Calculated properties

formula	case	functional	remark	result
NH3* + F* → NH2* + HF* step on the (110) surface of RuAl with mixed Al/Ru termination	-	harmonic transition-state theory on optB88-vdW//rev-vdW-DF2	the same calculation in rev-vdW-DF2 missed its lab check on barriers	log10 of the site-normalized forward rate constant in s⁻¹ at unit coverages, 200 °C -1.2; log10 of the site-normalized forward rate constant in s⁻¹ at unit coverages, 300 °C 1.0; log10 of the site-normalized forward rate constant in s⁻¹ at unit coverages, 400 °C 2.6; log10 of the reverse rate coefficient in s⁻¹ per surface site at 300 °C, for unit coverages of the reacting species 10.3
reaction C2* → 2 C* on Al-terminated D023-ZrAl3(110)	-	harmonic transition-state theory on r2SCAN+rVV10//rev-vdW-DF2	the same calculation in rev-vdW-DF2 missed its lab check on barriers	log10(kf/s⁻¹) at 200 °C -4.9; log10(kf/s⁻¹) at 300 °C -1.8; log10(kf/s⁻¹) at 400 °C 0.4; log10 of the reverse rate coefficient in s⁻¹ per surface site at 300 °C, for unit coverages of the reacting species 0.1
CCHCH2CHCCHCHCO* → CHCHCCHCH2CHC* + CO* on Pt(111)	-	harmonic transition-state theory on optB88-vdW//rev-vdW-DF2	the same calculation in rev-vdW-DF2 missed its lab check on barriers	log10(kf/s⁻¹) at 200 °C 6.8; log10(kf/s⁻¹) at 300 °C 8.0; log10(kf/s⁻¹) at 400 °C 9.0; log10 of the reverse rate coefficient in s⁻¹ per surface site at 300 °C, for unit coverages of the reacting species 2.2
reaction Sc(Me-amd)Cp2* → Sc(CH3NC(CH3)NCH2)Cp2* + H* on Al/Sc-terminated Al3Sc(111) precovered with 6.9 H per nm²	2.03 nm² cell, Me-amd: N,N'-dimethylacetamidinate	harmonic transition-state theory on r2SCAN+rVV10//rev-vdW-DF2	the same calculation in rev-vdW-DF2 missed its lab check on clean surfaces' barriers; the search may have missed a lower arrangement of the layer; may be too fast, as any rise to the separated fragments isn't counted	log10(kf/s⁻¹) at 200 °C -2.3; log10(kf/s⁻¹) at 300 °C 0.2; log10(kf/s⁻¹) at 400 °C 1.9; log10(reaction probability per collision from the gas) at 300 °C, site blocking by the layer ignored -10.8
NH2* → NH* + H* step on a η2-CuAl(001) slab with Al/Cu termination, Miller indices referred to axes b < c < a	-	harmonic transition-state theory on rev-vdW-DF2	this method missed its lab check on barriers	log10(kf/s⁻¹) at 200 °C -0.8; log10(kf/s⁻¹) at 300 °C 1.7; log10(kf/s⁻¹) at 400 °C 3.4; log10 of the reverse rate coefficient in s⁻¹ per surface site at 300 °C, for unit coverages of the reacting species 6.1
reaction Al(iPr-amd)I* → AlI* + iPr-amd* on Al/Cu-terminated θ-CuAl2(101)	iPr-amd: N,N'-diisopropylacetamidinate	harmonic transition-state theory on RPBE//rev-vdW-DF2	-	log10(kf/s⁻¹) at 200 °C -1.8; log10(kf/s⁻¹) at 300 °C 0.7; log10(kf/s⁻¹) at 400 °C 2.4; log10 of the reverse rate coefficient in s⁻¹ per surface site at 300 °C, for unit coverages of the reacting species 2.0
dissociation of adsorbed HCHO into HCO* and H* on Ru(0001) bearing 2.9 trimethylenemethane per nm²	1.02 nm² cell, tmm: trimethylenemethane	harmonic transition-state theory on optB88-vdW//rev-vdW-DF2	the same calculation in rev-vdW-DF2 missed its lab check on clean surfaces' barriers	log10(kf/s⁻¹) at 200 °C 11.6; log10(kf/s⁻¹) at 300 °C 11.9; log10(kf/s⁻¹) at 400 °C 12.1
decomposition of Si3H8* to SiH3SiHSiH3* + H* over silicon-terminated tetragonal WSi2(112) with preadsorbed fluorine (14.5 atoms/nm²)	1.24 nm² cell	harmonic transition-state theory on r2SCAN+rVV10//rev-vdW-DF2	the same calculation in rev-vdW-DF2 missed its lab check on clean surfaces' barriers; the surface itself rearranges; the layer rearranges into a lower form than its reference; the layer has a lower arrangement that the search missed; counts from the reactant's rearranged layer; the top may be too high, as its layer is in a higher form than the reactant's; may include a further rebuilding of the surface	log10(kf/s⁻¹) at 200 °C 6.1; log10(kf/s⁻¹) at 300 °C 7.1; log10(kf/s⁻¹) at 400 °C 7.8
decomposition of adsorbed Ir(cyclo[CCHCHCHCH])(CO)2 to adsorbed Ir(CO)2 and adsorbed cyclo[CCHCHCHCH] on the Al/Ir termination of IrAl(110)	-	harmonic transition-state theory on rev-vdW-DF2	this method missed its lab check on barriers; an adsorbate's ring lies on the surface, and has nearly left its metal	log10(kf/s⁻¹) at 200 °C 2.8; log10(kf/s⁻¹) at 300 °C 4.6; log10(kf/s⁻¹) at 400 °C 5.9
dissociation of adsorbed CFO into adsorbed CF and O on Ir(100)	-	harmonic transition-state theory on optB88-vdW//rev-vdW-DF2	the same calculation in rev-vdW-DF2 missed its lab check on barriers	log10(kf/s⁻¹) at 200 °C 4.6; log10(kf/s⁻¹) at 300 °C 5.9; log10(kf/s⁻¹) at 400 °C 6.9; log10 of the reverse rate coefficient in s⁻¹ per surface site at 300 °C, for unit coverages of the reacting species 6.0
the reaction N2O* → N2* + O* on Mo(110) precovered with 2.3 (EtCp) per nm²	1.75 nm² cell	harmonic transition-state theory on RPBE//rev-vdW-DF2	an adsorbed state may be short-lived; it may split as it lands	log10(kf/s⁻¹) at 200 °C 12.7; log10(kf/s⁻¹) at 300 °C 12.8; log10(kf/s⁻¹) at 400 °C 12.8
SiI2CH3(ads) → SiICH3(ads) + I(ads) on C54-TiSi2(131) (Si/Ti termination, a < b < c)	-	harmonic transition-state theory on r2SCAN+rVV10//rev-vdW-DF2	the same calculation in rev-vdW-DF2 missed its lab check on barriers	log10(kf/s⁻¹) at 200 °C 12.3; log10(kf/s⁻¹) at 300 °C 12.3; log10(kf/s⁻¹) at 400 °C 12.4; log10 of the reverse rate coefficient in s⁻¹ per surface site at 300 °C, for unit coverages of the reacting species 9.8
cleavage of CH3CH(CH3)OH* into CH3C(CH3)OH* and H* on the (111) face of rhodium predosed with 2.5 Me-amd per square nanometre	1.57 nm² cell, Me-amd: N,N'-dimethylacetamidinate	harmonic transition-state theory on optB88-vdW//rev-vdW-DF2	the same calculation in rev-vdW-DF2 missed its lab check on clean surfaces' barriers; may be too fast, as any rise to the separated fragments isn't counted	log10(kf/s⁻¹) at 200 °C 1.5; log10(kf/s⁻¹) at 300 °C 3.4; log10(kf/s⁻¹) at 400 °C 4.8
the reaction [CH3][N]1[SiH]2[N]([CH3])[C]12[CH3]* → cyclo[C(CH3)N(CH3)SiHN(CH3)]* on Ni(111)	-	harmonic transition-state theory on optB88-vdW//rev-vdW-DF2	the same calculation in rev-vdW-DF2 missed its lab check on barriers; it probably has a faster way to split; further bonds break past the saddle	log10(kf/s⁻¹) at 200 °C 4.1; log10(kf/s⁻¹) at 300 °C 5.3; log10(kf/s⁻¹) at 400 °C 6.2; log10 of the reactive sticking coefficient at 300 °C 0.0
MoSi2(110) surface step PH3(a) → PH2(a) + H(a) (tetragonal phase, Mo/Si-terminated)	-	harmonic transition-state theory on optB88-vdW//rev-vdW-DF2	the same calculation in rev-vdW-DF2 missed its lab check on barriers	log10(kf/s⁻¹) at 200 °C 3.8; log10(kf/s⁻¹) at 300 °C 5.3; log10(kf/s⁻¹) at 400 °C 6.3; log10 of the reverse rate coefficient in s⁻¹ per surface site at 300 °C, for unit coverages of the reacting species 6.6; log10 of the reactive sticking coefficient at 300 °C 0.0
SiCl3N(CH3)2(a) → N(CH3)2(a) + SiCl3(a), CoSi2(110), Co/Si termination	-	harmonic transition-state theory on RPBE//rev-vdW-DF2	DFT didn't follow the whole path; the reactant is unbound in this method, so this means little	log10(kf/s⁻¹) at 200 °C 2.0; log10(kf/s⁻¹) at 300 °C 3.7; log10(kf/s⁻¹) at 400 °C 4.9
AlCl dissociation step on Al-terminated NiAl(100) (AlCl(a) → Al(a) + Cl(a))	-	harmonic transition-state theory on optB88-vdW//rev-vdW-DF2	the same calculation in rev-vdW-DF2 missed its lab check on barriers	log10(kf/s⁻¹) at 200 °C 7.0; log10(kf/s⁻¹) at 300 °C 7.9; log10(kf/s⁻¹) at 400 °C 8.6; log10 of the reverse rate coefficient in s⁻¹ per surface site at 300 °C, for unit coverages of the reacting species 5.9; log10 of the reactive sticking coefficient at 300 °C 0.0
step HfF* + H* ⟶ HF* + Hf* on the mixed Hf/N-terminated HfN(100) slab	-	harmonic transition-state theory on RPBE//rev-vdW-DF2	freeing the products takes more than this barrier; a lower minimum lies just before the saddle; only an estimate, as no saddle converged; a reactant or product has no intact minimum	log10 of the site-normalized forward rate constant in s⁻¹ at unit coverages, 200 °C -19.2; log10 of the site-normalized forward rate constant in s⁻¹ at unit coverages, 300 °C -13.7; log10 of the site-normalized forward rate constant in s⁻¹ at unit coverages, 400 °C -9.8
SiCl2* → SiCl* + Cl* on F-precovered, Si-terminated Mo3Si(110) (14.8 F/nm²)	1.35 nm² cell	harmonic transition-state theory on r2SCAN+rVV10//rev-vdW-DF2	the same calculation in rev-vdW-DF2 missed its lab check on clean surfaces' barriers; the surface itself rearranges; the layer rearranges into a lower form than its reference; the layer has a lower arrangement that the search missed; the barrier may be too high, as the path starts above the reactants' lowest state; counts from the reactant's rearranged layer; the top may be too high, as its layer is in a higher form than the reactant's; may include a further rebuilding of the surface; only an estimate, as no saddle converged	log10(kf/s⁻¹) at 200 °C 0.1; log10(kf/s⁻¹) at 300 °C 2.1; log10(kf/s⁻¹) at 400 °C 3.5
SiBrCH3(a) → SiCH3(a) + Br(a) on the Si-terminated (110) face of Mo5Si3	-	harmonic transition-state theory on optB88-vdW//rev-vdW-DF2	the same calculation in rev-vdW-DF2 missed its lab check on barriers	log10(kf/s⁻¹) at 200 °C 7.1; log10(kf/s⁻¹) at 300 °C 8.0; log10(kf/s⁻¹) at 400 °C 8.7; log10 of the reverse rate coefficient in s⁻¹ per surface site at 300 °C, for unit coverages of the reacting species 3.8
reaction Co(acac)3* → Co(CH3C(O)CHC(CH2)O)(acac)2* + H* on Co/Si-terminated CoSi(100) precovered with 14.1 Si per nm²	1.56 nm² cell, acac: acetylacetonate	harmonic transition-state theory on optB88-vdW//rev-vdW-DF2	the same calculation in rev-vdW-DF2 missed its lab check on clean surfaces' barriers; the surface itself rearranges; may be too fast, as any rise to the separated fragments isn't counted	log10(kf/s⁻¹) at 200 °C 3.7; log10(kf/s⁻¹) at 300 °C 5.5; log10(kf/s⁻¹) at 400 °C 6.8; log10 of the reactive sticking coefficient at 300 °C -5.4
AlCl3* → AlCl2* + Cl* on Ti-precovered, Al-terminated Al3Ti(110) (17.9 Ti/nm²)	1.4 nm² cell	harmonic transition-state theory on optB88-vdW//rev-vdW-DF2	the same calculation in rev-vdW-DF2 missed its lab check on clean surfaces' barriers; the surface itself rearranges; the program warned about an electronic state; an adsorbed state may be short-lived; it may split as it lands; may be too fast, as any rise to the separated fragments isn't counted	log10(kf/s⁻¹) at 200 °C 11.9; log10(kf/s⁻¹) at 300 °C 12.0; log10(kf/s⁻¹) at 400 °C 12.1
CH3C(a) → CH2C(a) + H(a) on the Al-terminated (10-11) face of Ni2Al3	-	harmonic transition-state theory on rev-vdW-DF2	this method missed its lab check on barriers	log10(kf/s⁻¹) at 200 °C 0.2; log10(kf/s⁻¹) at 300 °C 2.4; log10(kf/s⁻¹) at 400 °C 3.9; log10 of the reverse rate coefficient in s⁻¹ per surface site at 300 °C, for unit coverages of the reacting species 4.6
Ni(CH2CHCH2)2* → Ni(CH2CHCH2)* + CH2CHCH2* step on a mixed Ni/Si-terminated NiSi(111) slab carrying 5.2 co-adsorbed I per nm²	1.16 nm² cell	harmonic transition-state theory on r2SCAN+rVV10//rev-vdW-DF2	the same calculation in rev-vdW-DF2 missed its lab check on clean surfaces' barriers; the layer rearranges into a higher form than its reference, and a lower one may exist; the saddle has no imaginary mode on a rigid slab; the surface itself rearranges; may be too fast, as any rise to the separated fragments isn't counted	log10(kf/s⁻¹) at 200 °C 10.3; log10(kf/s⁻¹) at 300 °C 10.8; log10(kf/s⁻¹) at 400 °C 11.1